{"formula": "CsSnFBr2", "sg": "P2_1/m, no. 11", "case": "(010) surface plane, 10.9 Å film", "xc": "HSE06 hybrid DFT", "computed lowest direct band-gap energy E_dir [eV]": 3.140}
{"formula": "Ta9Nb2", "sg": "C2/m", "case": "(100) surface, 7.7 Å film", "xc": "rev-vdW-DF2", "vacuum work function [eV]": 4.2}
{"formula": "vanadium tin platinum sulfide VSnPtS6", "sg": "Cm, no. 8", "case": "freestanding sheet, 1 layer", "xc": "r²SCAN+D3(BJ)", "magnetization M [μ_B/atom]": 0.1}
{"formula": "intermetallic Co2NiCu", "sg": "I-4m2, no. 119", "xc": "DFT (PBEsol)", "lowest zone-center optical phonon frequency (negative if imaginary) [cm^-1]": 191.7}
{"formula": "cadmium mercury telluride CdHg6Te7", "sg": "R3m, no. 160", "case": "neutral mercury self-interstitial, 42-atom cell", "xc": "vdW-DF2", "maximum site-projected spin moment [μB]": 0.010}
{"formula": "In3Ga3STe5", "case": "neutral tellurium-on-sulfur antisite defect in a sheet, 60-atom cell", "xc": "r²SCAN-L", "remark": "doubtful", "ionization potential [eV]": 5.3}
{"formula": "Ag2Te2Se", "sg": "C2/m", "case": "(010) surface, 8.2 Å film", "xc": "HISS", "vacuum work function [eV]": 5.5}
{"formula": "TaNi4P2", "sg": "P42/mnm", "case": "(001) surface, 8.7 Å film", "xc": "GAM", "remark": "doubtful: it includes the strain energy of another functional's geometry", "surface energy [J m⁻²]": 2.1}
{"formula": "intermetallic SrPtGa", "sg": "P-6m2, no. 187", "case": "(11-20) surface plane, 4.3 Å film", "xc": "HSE06 hybrid DFT", "remark": "doubtful: it includes the strain energy of another functional's geometry", "surface energy [J m⁻²]": 0.7}
{"formula": "scandium tin antimonide Sc10Sn3Sb3", "sg": "P-62m, no. 189", "case": "neutral missing antimony atom, 32-atom cell, from the pure elements", "xc": "r²SCAN+SOC", "remark": "doubtful: it includes the strain energy of another functional's geometry", "formation enthalpy [eV]": 4.2}
{"formula": "palladium telluride Pd20Te7", "sg": "R-3, no. 148", "case": "platinum-for-palladium substitution (site 3 of 4), 1 in 20", "xc": "r2SCAN meta-GGA", "lattice parameter a [Å]": 11.96, "unit cell dimension c [Å]": 11.25, "⟨dNN⟩ (dopant site, 10-fold coordination) [Å]": 2.879, "atomic volume change ΔΩ/Ω0 [%]": 0.117}
{"formula": "alpha-rubidium azide", "sg": "I4/mcm, no. 140", "xc": "DD-RSH-CAM", "computed width of the largest electronic gap close to EF [eV]": 7.760, "computed HOMO-LUMO energy gap ΔEHL [eV]": 7.760}
{"formula": "ordered LuAl0.75Ga0.25C", "sg": "Cm, no. 8", "xc": "r2SCAN meta-GGA", "DOS near EF (about ±0.4 eV) [states/eV per atom]": 0.115, "Hill-averaged shear modulus GH [GPa]": 92.83, "aggregate Young's modulus Y (VRH) [GPa]": 219.1, "mixing enthalpy with respect to Cmcm LuAlC and Cmcm LuGaC [meV per atom]": -1.369, "Poisson's ratio (Voigt–Reuss–Hill average)": 0.180, "polycrystalline P-wave velocity [km/s]": 5.399}
{"formula": "strontium bismuth bromide Sr4BiBr5", "sg": "C2/m, no. 12", "xc": "HSE06 hybrid DFT", "E_form [eV atom⁻¹]": -2.0}
{"formula": "palladium gold tin antimonide PdAu2Sn2Sb2", "sg": "C2/m, no. 12", "case": "(110) surface plane, 11.9 Å film", "xc": "HISS+SOC", "computed energy gap [eV]": 0.0}
{"formula": "V2Se3", "case": "neutral Se vacancy (site 3 of 3) in a sheet, 30-atom cell", "xc": "r²SCAN+SOC", "vacuum work function [eV]": 5.0}